BiIn2Ni2(11-20) surface (P3m1), 4.4 Å film
functional: DFT-PBEsol
remark: doubtful
electronic density of states near the Fermi level (within about 0.2 eV): 0.640 states/eV per atom